Simulation summary

| crystal | system | method | remark | result |
|---|---|---|---|---|
| amorphous Al2O3 with 7.2 OH per nm² | MoF6 adsorbed on a full inhibitor layer of butylphosphonic acid (bound by BuPO3H2 + OH* → PC4H10O3* + H2O; 5.4 per nm²), less one molecule per cell,, 1.11 nm² cell, gas at 10 Pa | transition-state theory on r²SCAN+rVV10 | not checked against measurements; one patch of a glass that a learned potential made; the reference layer relaxed to a lower form; the slab has a lower form; with estimated vibrations | log10 of the equilibrium fractional coverage by the intact molecule at 400 °C, ignoring reactions -5.0 |
| SiOCH, modeled as methylated amorphous SiO<sub>2</sub> with 2.8 Si-CH<sub>3</sub> and 1.4 OH per nm² | bis(ethylcyclopentadienyl)ruthenium adsorbed on a full inhibitor layer of acetic acid (bound by AcOH + OH* → C2H3O2* + H2O; 0.7 per nm²), 1.45 nm² surface unit cell, gas-phase pressure of 10 Pa | transition-state theory on r²SCAN+rVV10 | not checked against measurements; one patch of a glass that a learned potential made; the slab may have a lower form; with estimated vibrations | log10 of the equilibrium fractional coverage by the intact molecule at 250 °C, ignoring reactions -8.6 |
| bare (0001) face of ruthenium | tricarbonyl(trimethylenemethane)ruthenium adsorbed on a full inhibitor layer of (dimethylamino)trimethylsilane (bound by SiMe3(NMe2) → SiC5H14N* + ½ H2; 1.9 per nm²), less one molecule per cell,, 1.57 nm² surface unit cell, gas-phase pressure of 10 Pa | transition-state theory on rev-vdW-DF2//r²SCAN+rVV10 | not checked against measurements; with estimated vibrations | log10 of the equilibrium fractional coverage by the intact molecule at 250 °C, ignoring reactions 0.0 |
| non-crystalline HfO<sub>2</sub> with 6.7 surface OH groups per square nanometer | MoO2Cl2 adsorbed on a full inhibitor layer of aniline (bound by aniline + OH* → C6H6N* + H2O; 4.2 per nm²), less one molecule per cell,, 1.19 nm² surface unit cell, gas-phase pressure of 10 Pa | transition-state theory on optB88-vdW//r²SCAN+rVV10 | not checked against measurements; one patch of a glass that a learned potential made; the adsorbed precursor has a lower state, perhaps behind a barrier; with estimated vibrations | log10 of the equilibrium fractional coverage by the intact molecule at 400 °C, ignoring reactions -5.7 |
| amorphous Si<sub>3</sub>N<sub>4</sub> with 4.3×10¹⁴ cm⁻² NH<sub>2</sub> and 4.3×10¹⁴ cm⁻² NH | (2,4-dimethylpentadienyl)(ethylcyclopentadienyl)ruthenium adsorbed on a full inhibitor layer of acetylacetone (enol) (bound by Hacac + NH2* → C5H7O2* + NH3; 3.4 per nm²), 1.16 nm² surface unit cell, gas-phase pressure of 10 Pa | transition-state theory on optB88-vdW//r²SCAN+rVV10 | not checked against measurements; one patch of a glass that a learned potential made; the slab has a lower form; with estimated vibrations | log10 of the equilibrium fractional coverage by the intact molecule at 250 °C, ignoring reactions -6.8 |
| bare W(110) | dichlorobis(cyclopentadienyl)hafnium adsorbed on a full inhibitor layer of (dimethylamino)trimethylsilane (bound by SiMe3(NMe2) → SiC5H14N* + ½ H2; 2.0 per nm²), less one molecule per cell,, 1.48 nm² cell, gas at 10 Pa | transition-state theory on optB88-vdW//r²SCAN+rVV10 | not checked against measurements; with estimated vibrations | log10 of the equilibrium fractional coverage by the intact molecule at 250 °C, ignoring reactions 0.0 |
| Cu<sub>2</sub>O(100) slab with 5.6 bridge-bonded OH per nm² (native Cu oxide model) | methoxo(methyl)bis(methylcyclopentadienyl)hafnium adsorbed, 1.43 nm² surface unit cell, gas-phase pressure of 10 Pa | transition-state theory on optB88-vdW//r²SCAN+rVV10 | not checked against measurements | log10 of the equilibrium fractional coverage by the intact molecule at 250 °C, ignoring reactions -4.6 |
| TiN(111) terminated by a full O overlayer where the next N plane would sit, with one H per three O | ethanol adsorbed, 0.93 nm² surface unit cell, gas-phase pressure of 10 Pa | transition-state theory on optB88-vdW//r²SCAN+rVV10 | not checked against measurements | log10 of the equilibrium fractional coverage by the intact molecule at 250 °C, ignoring reactions -5.1 |
| bare (111) face of copper | bis(ethylcyclopentadienyl)ruthenium adsorbed on a full inhibitor layer of 1-octanethiol (bound by OctSH → C8H17S* + ½ H2; 6.1 per nm²), 1.48 nm² surface unit cell, gas-phase pressure of 10 Pa | transition-state theory on r²SCAN+rVV10 | not checked against measurements; with estimated vibrations | log10 of the equilibrium fractional coverage by the intact molecule at 250 °C, ignoring reactions -10.9 |
| amorphous MoO<sub>3</sub> with an OH density of 4.1 nm⁻², as a model of native Mo oxide | (dimethylamino)trimethylsilane adsorbed, 1.46 nm² surface unit cell, gas-phase pressure of 10 Pa | transition-state theory on HSE06-D3(BJ)//r²SCAN+rVV10 | not checked against measurements; a lower, reacted state exists; an electron probably moves on adsorption; one patch of a glass that a learned potential made; the adsorbed molecule is an ion | log10 of the equilibrium fractional coverage by the intact molecule at 250 °C, ignoring reactions -7.7 |